Computed values

Formula	Symmetry	Method	Result
Y3Ir8Zn	R3m, No. 160	DFT (r2SCAN)	mean atoms-in-molecules (AIM) basin volume for Y 13.8 Å³; mean atoms-in-molecules (AIM) basin volume for Ir 19.3 Å³; mean atoms-in-molecules (AIM) basin volume for Zn 13.5 Å³
Ag7AlF12	P-1, No. 2	DFT (r2SCAN)	mean atoms-in-molecules (AIM) basin volume for Ag 17.3 Å³; mean atoms-in-molecules (AIM) basin volume for Al 3.0 Å³; mean atoms-in-molecules (AIM) basin volume for F 12.3 Å³
NiIrPt2	Cmmm	DFT (r2SCAN)	mean atoms-in-molecules (AIM) basin volume for Ni 10.1 Å³; mean atoms-in-molecules (AIM) basin volume for Ir 14.9 Å³; mean atoms-in-molecules (AIM) basin volume for Pt 15.7 Å³
Hg2CdTeSe2	Cmc21, No. 36	r²SCAN+rVV10	mean atoms-in-molecules (AIM) basin volume for Hg 28.0 Å³; mean atoms-in-molecules (AIM) basin volume for Cd 23.2 Å³; mean atoms-in-molecules (AIM) basin volume for Te 41.1 Å³; mean atoms-in-molecules (AIM) basin volume for Se 32.0 Å³
Rh2PdGa2	P4/mbm, No. 127	DFT (r2SCAN)	mean atoms-in-molecules (AIM) basin volume for Rh 16.4 Å³; mean atoms-in-molecules (AIM) basin volume for Pd 16.9 Å³; mean atoms-in-molecules (AIM) basin volume for Ga 11.0 Å³
Ba6RhN2I3	C2/m, No. 12	r²SCAN+rVV10	mean atoms-in-molecules (AIM) basin volume for Ba 28.4 Å³; mean atoms-in-molecules (AIM) basin volume for Rh 36.1 Å³; mean atoms-in-molecules (AIM) basin volume for N 22.2 Å³; mean atoms-in-molecules (AIM) basin volume for I 47.9 Å³
CrPd9Al2	P4/mmm, No. 123	DFT (r2SCAN)	mean atoms-in-molecules (AIM) basin volume for Cr 10.7 Å³; mean atoms-in-molecules (AIM) basin volume for Pd 16.6 Å³; mean atoms-in-molecules (AIM) basin volume for Al 7.3 Å³
Rb2CuAlP2	Ibam, No. 72	r²SCAN+rVV10	mean atoms-in-molecules (AIM) basin volume for Rb 27.1 Å³; mean atoms-in-molecules (AIM) basin volume for Cu 14.4 Å³; mean atoms-in-molecules (AIM) basin volume for Al 6.1 Å³; mean atoms-in-molecules (AIM) basin volume for P 31.8 Å³
Pd5Bi6	Immm, No. 71	DFT (r2SCAN)	mean atoms-in-molecules (AIM) basin volume for Pd 19.6 Å³; mean atoms-in-molecules (AIM) basin volume for Bi 25.6 Å³
MgNiBi	P4/nmm	DFT (r2SCAN)	mean atoms-in-molecules (AIM) basin volume for Mg 6.5 Å³; mean atoms-in-molecules (AIM) basin volume for Ni 17.2 Å³; mean atoms-in-molecules (AIM) basin volume for Bi 35.3 Å³
La3NbN4	Pmn21, No. 31	DFT (r2SCAN)	mean atoms-in-molecules (AIM) basin volume for La 24.1 Å³; mean atoms-in-molecules (AIM) basin volume for Nb 12.8 Å³; mean atoms-in-molecules (AIM) basin volume for N 17.4 Å³
Mo2NiRh6	C2/m	DFT (r2SCAN)	mean atoms-in-molecules (AIM) basin volume for Mo 12.6 Å³; mean atoms-in-molecules (AIM) basin volume for Ni 11.0 Å³; mean atoms-in-molecules (AIM) basin volume for Rh 14.5 Å³
K2AuI	P21/m	r²SCAN+rVV10	mean atoms-in-molecules (AIM) basin volume for K 22.7 Å³; mean atoms-in-molecules (AIM) basin volume for Au 42.8 Å³; mean atoms-in-molecules (AIM) basin volume for I 57.4 Å³
Pd3Ag	Cmmm, No. 65	DFT (r2SCAN)	mean atoms-in-molecules (AIM) basin volume for Pd 15.6 Å³; mean atoms-in-molecules (AIM) basin volume for Ag 14.9 Å³
Sc2Ag4In3	P-3m1, No. 164	DFT (r2SCAN)	mean atoms-in-molecules (AIM) basin volume for Sc 12.1 Å³; mean atoms-in-molecules (AIM) basin volume for Ag 22.0 Å³; mean atoms-in-molecules (AIM) basin volume for In 22.2 Å³
Ca(O2)2	P2/m	r²SCAN+rVV10	mean atoms-in-molecules (AIM) basin volume for Ca 11.2 Å³; mean atoms-in-molecules (AIM) basin volume for O 13.8 Å³